DFT results

Within DD-r2SCAN, W substituting for Ti in tetragonal strontium titanate (M<sub>tot</sub> = 0 μ_B at q = +2, M<sub>tot</sub> = 1 μ_B at q = +1) (remark: depends on the cell's size; may include a distortion of the host itself; such barriers missed their lab check, and real ones can be far lower) is found to have a classical activation energy for hole capture at charge +1, from the CC diagram of 1.77 eV.
The complex of two copper atoms replacing two ruthenium atoms in ruthenium aluminide (RuAl) (#221) (CsCl-type, supercell with 108 lattice sites, 3.08 Å apart after relaxation, sites 2.98 Å apart in the perfect lattice, 4 host neighbours in common) was studied in DFT-r2SCAN (remark: not checked against measurements), where its E<sub>b</sub> (positive if bound) equals -0.011 eV.
An O atom (of a hydroxyl; neighbours Ga at 1.88 Å (which has 4 O), Ga at 1.89 Å (5 O); H at 1.043 Å; 1.04 Å from the defect) at interstitial H (charge +1; as a hydroxyl; nearest metals Ga at 2.3 Å, Ga at 2.6 Å, Ga at 2.8 Å, Ga at 2.8 Å and Ga at 2.8 Å) in amorphous In-Ga mixed oxide with a molar In-to-Ga ratio of 1:5 was studied in LAK on r2SCAN geometries (remark: such values missed their lab check; a learned potential made the glass), where its NQCC C_Q for ¹⁷O equals 4.68 MHz and its quadrupolar asymmetry parameter η<sub>Q</sub> equals 0.53.
the decomposition of surface-bound (CH3)2NNH2 to surface-bound CH3N(CH2)NH2 and H on Mo(110) with 2.7 coadsorbed CH2CHCH2 per nm² (slab area 1.12 × 10⁻¹⁴ cm² per cell) was studied in harmonic transition-state theory on rev-vdW-DF2 (remark: this method missed its lab check on clean surfaces' barriers; any barrier to entering the layer is left out; may be too fast, as any rise to the separated fragments isn't counted), where its common logarithm of the reaction probability per surface collision from the gas phase at 300 °C, layer blocking not included equals -0.2.
Ag substituting for Al in aluminum nitride (AlN) (charge 0, spin 1, about C1 symmetry, nucleus: Al with 4 N at 1.88 to 1.90 Å, 4.59 Å from the atom with the most spin) was studied in DFT-HSE06 (remark: the isotropic part lacks core polarization), where its aluminum-27 A-tensor principal value closest to zero equals -6.78 MHz, its principal ²⁷Al hyperfine coupling of second-largest magnitude equals -7.60 MHz and its largest-magnitude principal value of the ²⁷Al hyperfine tensor equals -8.05 MHz.
Within DFT-r2SCAN, a Zn atom (bonded to 4 O; 2.52 Å from the defect) at an O vacancy (charge +2; the missing O was bonded to 2 In and 2 Zn; nearest metals In at 2.4 Å, Zn at 2.5 Å, Zn at 2.7 Å, In at 2.8 Å and Zn at 2.9 Å) in amorphous In-Zn mixed oxide with a molar In-to-Zn ratio of 1:2 (remark: not checked against measurements; a learned potential made the glass; includes a lasting rearrangement of the glass; without the cell's charged background, about 0.2 eV higher per unit of positive charge; with the core hole its sign may differ) is found to have a Zn 1s binding energy shift without final-state effects, relative to the Zn average in the defect-free film of 0.75 eV and a defect-induced initial-state shift in the Zn 1s binding energy of the same atom of 0.48 eV.
Within HSE06-D3(BJ)//r2SCAN+rVV10, the etch step (*Si)2(*SiCl)SiCl → the surface without it + SiCl2(g) (SiCl2 leaving, with its neighbour's Cl; doped with P; P in place of a subsurface Si, two bonds from the site) on Si(100)-(2×1), with one Cl on each dimer atom (1.18 nm² cell) (remark: r2SCAN+rVV10 missed its lab check on desorption; a state is metallic, and so sensitive to the k-mesh; for the first to leave a perfect terrace; for very heavy doping, and the dopant's effect is uncertain by about 0.1 eV; its electronic state is in doubt) is found to have an energy of reaction to form the isolated products of 5.04 eV.
A Ti interstitial defect in bromellite (beryllium oxide) (lowest-energy structure on the migration pathway) was studied in DFT-PBEsol (remark: not checked against measurements), where its charge-state +2 relaxation volume, Fermi level pinned to the valence band edge equals 19.0 Å3 and its charge-state +2 relaxation volume, Fermi level pinned to the conduction band edge equals 34.4 Å3.
An O atom (neighbours Zn at 2.10 Å (which has 4 O), In at 2.13 Å (5 O), In at 2.15 Å (6 O), In at 2.21 Å (6 O)) in amorphous In-Zn mixed oxide with a molar In-to-Zn ratio of 2:1 (melt-quench model no. 2, without defects, 1 eV smearing, energy calibration from the experimental ZnO peak position) was studied in LAK with a full core hole on r2SCAN geometries (remark: not checked against measurements; a learned potential made the glass), where its maximum cross-section σ<sub>max</sub> of the 1st of 4 O K-edge absorption peaks equals 0.94 Mb, its cross section at the 2nd of 4 maxima in the O K-edge NEXAFS equals 0.62 Mb, its σ<sub>peak</sub> (O K-edge XAS, peak 3 of 4) equals 0.70 Mb and its absolute height of the 4th of 4 oxygen K-edge XAS peaks equals 0.33 Mb.
Within DFT-r2SCAN, Sn diffusion by exchange with a vacancy in niobium carbide (NbC) (#225) (substitutional on the C site, paired with a C vacancy, chemical potentials limited by the elemental phases or spontaneous vacancy formation, competing compounds neglected) (remark: this method missed its lab check; diffusion in real samples may be far faster) is found to have an activation energy for diffusion including vacancy formation in the niobium-rich limit of 2.84 eV and an activation energy for diffusion including vacancy formation in the carbon-rich limit of 2.90 eV.
Within HSE06 ΔSCF on r2SCAN+rVV10 geometries, a surface Ti atom (bonded to 5 O, and to O of the adsorbate; 1.5 Å below the adsorbate-free surface's top heavy atom) beside the adsorbed product of the step O-Ti(OtBu)3* + H2O → O-Ti(OH)(OtBu)2* + tBuOH (earlier: Ti(OtBu)4 binds at O-H and loses OtBu as tBuOH) on hydroxylated anatase TiO2(001), with 4.7 terminal OH per nm² (coverage 0.78 per nm²) (remark: its lab check passed, but had no case like this; the real surface's full reconstruction is left out; the product may have lower forms; less sure for a transition metal in a compound) is found to have a Ti 2p3/2 binding energy shift relative to the substrate peak of -0.13 eV.
O on As's site next to Si on Ga's site in zinc-blende GaAs (F-43m) (charge 0, Cs symmetry, local vibrational mode: the 2nd highest of 4, an asymmetric As-Si-As stretch) was studied in DFT-r2SCAN, where its ω<sub>harm</sub> equals 408 cm⁻¹, its harmonic wavenumber for a supercell of 64 lattice sites with single-k-point sampling equals 415 cm⁻¹, its ω<sub>harm</sub> (defect ²⁸Si → ³⁰Si) equals 396 cm⁻¹ and its ¹⁸O-labelled mode wavenumber in the harmonic approximation (label replacing the ¹⁶O of the defect) equals 407 cm⁻¹.